Computed values

| Formula | Symmetry | Theory | Compression modulus [GPa] | measured |
|---|---|---|---|---|
| strontium tetraphosphate (Sr3P4O13) | P-1 | DFT (r2SCAN) | 62 | - |
| Ga2Ti3Zn4 | C2/m | DFT (r2SCAN) | 122 | - |
| Y(SeO3)F | P21/c | DFT (r2SCAN) | 70 | - |
| Bi4S3Se3 | Pmc2_1 | r²SCAN+rVV10 | 36 | - |
| N2Nd4Se3 | C2/c | DFT (r2SCAN) | 71 | - |
| gallaborane (GaH2(BH4)) | C2/c | r²SCAN+rVV10 | 10 | - |
| Ag3CrF6 | R-3c | r²SCAN+U | 39 | - |
| ZrPdAu | I4mm | DFT (r2SCAN) | 166 | - |
| InMg4Sn | P4/mmm | DFT (r2SCAN) | 42 | - |
| Ni4Pd | Immm | DFT (r2SCAN) | 206 | - |
| titanium beryllide (TiBe12) | I4/mmm | DFT (r2SCAN) | 129 | bulk modulus 136 GPa (ceramic, ultrasonic velocity) |
| Li2BaSi | Pmmn | DFT (r2SCAN) | 28 | - |